crystal; symmetry; method; remark; result
tetragonal Ag4Au2TaNbSe8; P-4m2; r2SCAN meta-GGA; -; "hole effective mass m_h* harmonically averaged over directions 0.568 m₀; frequency of the highest optical mode at Γ in the computed cell 279.6 cm^-1"
tetragonal LiAlSe2; P-4m2; DFT-LDA; -; hole effective mass m_h* harmonically averaged over directions 0.688 m₀
monoclinic Ca6Te2Se3; C2/m; mBJ; -; hole effective mass m_h* harmonically averaged over directions 1.748 m₀
BeZn2STe2; P63mc; DFT (PBEsol); -; "hole effective mass m_h* harmonically averaged over directions 0.275 m₀; modulus of rigidity (Hill average) 29.77 GPa; Hill-averaged Young's modulus 76.62 GPa; elastic constant C11 100.0 GPa; elastic constant C12 39.09 GPa"
orthorhombic HfSi2GeO8; Cmm2; GAM; -; hole effective mass m_h* harmonically averaged over directions 1.814 m₀
BeZn3SSe3; P3m1; r2SCAN meta-GGA; -; hole effective mass m_h* harmonically averaged over directions 0.399 m₀
tetragonal Mg4ZnSe5; I-4m2; mBJ; -; hole effective mass m_h* harmonically averaged over directions 0.794 m₀
tetragonal BaMgNF; P4/nmm; GLLB-SC; doubtful; hole effective mass m_h* harmonically averaged over directions 2.191 m₀